| formula | space group | theory | result |
|---|---|---|---|
| Ba$_{2}$CaAl$_{2}$Ge$_{2}$ | #71 | r²SCAN | Fermi-level density of states 0.30 per eV per atom |
| C10H10CuN6O6 | P-1 | r²SCAN+rVV10 | modulus of rigidity (G) 9.4 GPa; Young's modulus of elasticity 24.2 GPa; Poisson's ratio ν 0.29; theoretical density 1.80 g/cm³; bulk modulus −V(∂P/∂V) 12.9 GPa; universal anisotropic index 12 |
| BiHfSe | #12 | r²SCAN+rVV10 | reflectivity for light of wavelength 450 nm 42 %; reflectivity for light of wavelength 550 nm 45 %; reflectivity for light of wavelength 633 nm 50 %; reflectivity for light of wavelength 650 nm 51 % |
| Li$_{2}$TiSe$_{3}$ | #12 | r²SCAN | m$_{e}$* (DOS) 2.2 m₀; 300 K effective density of conduction-band states N$_{C}$ 7.9e+19 cm⁻³; E$_{CB2}$ − E$_{CB1}$ 0.02 eV; effective hole mass 0.48 m₀; valence-band density-of-states effective mass 0.88 m₀; effective density of states at the valence band edge at 300 K 2.1e+19 cm⁻³ |
| Rb$_{3}$TaPo$_{2}$S$_{2}$ | #42 | r²SCAN+rVV10 | minimum tantalum–sulfur bond distance d$_{min}$ 2.24 Å; minimum tantalum–polonium bond distance d$_{min}$ 2.74 Å; minimum rubidium–sulfur bond distance d$_{min}$ 3.31 Å |
| NiCo$_{2}$Te$_{6}$ | #162 | r²SCAN+rVV10 | Ni-3d N(E$_{F}$) per eV per Ni atom 0.22; Co-3d N(E$_{F}$) per eV per Co atom 0.37; Te-5s N(E$_{F}$) per eV per Te atom 0.011; Te-5p N(E$_{F}$) per eV per Te atom 0.38 |
| YSiF7 | P21 | GW (G0W0@r²SCAN) | calculated minimum direct energy gap 12.88 eV; quasiparticle renormalization factor Z at the VBM 0.81; QP renormalization factor Z$_{CBM}$ 0.88; calculated band gap including spin-orbit coupling 12.81 eV; calculated direct band gap with SOC 12.87 eV |
| Ba$_{6}$Ni$_{7}$F$_{26}$ | #71 | r²SCAN+U shifted to the HSE06 gap | n$_{∞}$ 1.56; high-frequency dielectric constant 2.45; n at 589 nm 1.57; Δn (long-wavelength limit) 0.005; birefringence value (Δn) at λ = 589 nm 0.006; constringence 79 |
| NbV$_{2}$S | #63 | r²SCAN | 4d orbital population per Nb atom (occupied states) 4.4; occupied Nb 4d band center relative to the Fermi level -2.64 eV; 3d orbital population per V atom (occupied states) 4.1; occupied V 3d band center relative to the Fermi level -2.11 eV; 3p orbital population per S atom (occupied states) 4.3; occupied S 3p band center relative to the Fermi level -7.30 eV |
| Ca$_{8}$N | #225 | r²SCAN | 2p orbital population per N atom (occupied states) 4.9; occupied N 2p band center relative to the Fermi level -2.84 eV |
| TlIn$_{2}$PuI$_{6}$ | #146 | r²SCAN+rVV10 | J$_{s}$ 0.13 T |
| BaPd$_{2}$In$_{4}$ | #62 | r²SCAN | plasma frequency ω$_{p}$ 3.75 eV; r.m.s. Fermi speed 6.00 ×10⁵ m/s; bulk resistivity × electron mean free path 22.1 ×10⁻¹⁶ Ω m²; smallest principal plasma frequency 2.58 eV; Drude plasma energy (maximum over directions) 5.07 eV; ρ × λ (best axis) 12.6 ×10⁻¹⁶ Ω m² |
| NiPdPt$_{4}$ | #123 | r²SCAN | Ni-3d N(E$_{F}$) per eV per Ni atom 0.82; Pd-4d N(E$_{F}$) per eV per Pd atom 1.36; Pt-5d N(E$_{F}$) per eV per Pt atom 0.96 |
| Ag$_{3}$BiF$_{8}$ | #3 | r²SCAN | total spin magnetic moment with spin-orbit coupling 1.97 μB per formula unit |
| Ni2IrSn4 | R-3m | r²SCAN | bare Drude plasma energy 5.73 eV; minimum unscreened plasma energy over polarizations 4.19 eV; ħω of the lowest plasmon 15.55 eV; total solar absorptance of an opaque surface 41 %; daylight transmittance of a 10 nm film 24 %; spectral width of the hyperbolic regime 0.00 eV |
| C$_{12}$H$_{12}$CaN$_{2}$O$_{8}$ | #14 | r²SCAN + SOC | SOC-corrected r2SCAN band gap 3.04 eV |
| Ca$_{3}$Pt$_{2}$Ag | #123 | r²SCAN | 5d orbital population per Pt atom (occupied states) 9.5; occupied Pt 5d band center relative to the Fermi level -2.83 eV; 4d orbital population per Ag atom (occupied states) 9.9; occupied Ag 4d band center relative to the Fermi level -5.08 eV |
| Ni$_{3}$RhS$_{6}$ | #146 | r²SCAN | J$_{s}$ 0.23 T; P(E$_{F}$) 72 % |
| Th(HPO$_{3}$)$_{2}$ | #164 | r²SCAN+rVV10 | effective hole mass parallel to the ab plane 2.4 m₀; m$_{h}$* (∥ c) 5.5 m₀ |
| LaVN3 | P1 | r²SCAN | C24 42.8 GPa; C25 4.4 GPa; C26 18.4 GPa; C34 32.3 GPa; C35 35.4 GPa; C36 -8.8 GPa |
| C$_{30}$H$_{28}$N$_{2}$NiS$_{4}$ | #2 | r²SCAN+rVV10 | ratio of bulk to shear moduli (K/G) 3.48; longitudinal sound velocity v$_{L}$ 3.30 km s⁻¹; speed of sound (transverse waves) 1.50 km s⁻¹; average sound velocity 1.69 km s⁻¹; Debye temperature θ$_{D}$ 234 K; theoretical minimum κ$_{L}$ 0.75 W/mK |
| SrCa$_{2}$GeN | #123 | r²SCAN | main component V$_{zz}$ of the EFG tensor at N 0.37 ×10²¹ V/m²; asymmetry parameter η of the N EFG tensor 0.00; abs(C$_{Q}$) for N 0.185 MHz; highest ν$_{NQR}$(N) 0.139 MHz |
| CaIn$_{3}$ | #194 | r²SCAN | ρλ product along the least favorable axis 16.1 ×10⁻¹⁶ Ω m² |
| GaAl$_{4}$ | #139 | r²SCAN | imaginary part of the interband dielectric function at 3 eV 6.3; imaginary part of the interband dielectric function at 5 eV 1.2 |